Simulation summary

AgCu$_{3}$S$_{8}$Si$_{2}$Zn$_{2}$ (space group P1) by PBEsol => hole effective mass (harmonic mean over directions) 0.643 mₑ, mixing energy relative to Cu$_{2}$ZnSiS$_{4}$ and Ag$_{2}$ZnSiS$_{4}$ in the Pmn21 structure 7.659 meV/atom
MoOs$_{2}$Te$_{8}$W$_{3}$ (space group P1) by PBEsol+U => hole effective mass (harmonic mean over directions) 0.530 mₑ
C$_{2}$ClFLa$_{2}$N$_{4}$ (space group Pm) by r²SCAN (remark: doubtful) => hole effective mass (harmonic mean over directions) 2.976 mₑ
O$_{6}$PtSrW (space group P312) by LDA => hole effective mass (harmonic mean over directions) 1.512 mₑ
Ba$_{2}$S$_{4}$SeSi (space group Cm) by MVS => hole effective mass (harmonic mean over directions) 0.906 mₑ
CaMgP$_{4}$Si$_{2}$ (space group I$\bar{4}$) by LDA => hole effective mass (harmonic mean over directions) 0.484 mₑ
Mo$_{2}$S$_{7}$Se$_{3}$W$_{3}$ (space group Cm), ultrathin sheet, 2 layers by r²SCAN+D3(BJ) => hole effective mass (harmonic mean over directions) 1.130 mₑ
BeSe$_{2}$TeZn$_{2}$ (space group Cm) by GLLB-SC => hole effective mass (harmonic mean over directions) 0.332 mₑ
AlAuS$_{2}$ (space group C2/c) by PBEsol => hole effective mass (harmonic mean over directions) 0.409 mₑ, G$_{Hill}$ 37.70 GPa, E$_{VRH}$ 98.32 GPa, Hill-averaged Poisson ratio 0.304, longitudinal sound speed in the polycrystalline material 4.559 km/s
HfTeHI (space group R3m), sheet, 1 layer by TASK => hole effective mass (harmonic mean over directions) 0.628 mₑ
CaS2C2O6F6 (space group R-3) by LDA (remark: doubtful: it relaxed to a cell whose proportions differ from the given one's by over 8%) => hole effective mass (harmonic mean over directions) 3.617 mₑ
Hf$_{2}$S$_{5}$SeSn (space group Cm) by r²SCAN+D3(BJ) (remark: doubtful) => hole effective mass (harmonic mean over directions) 0.722 mₑ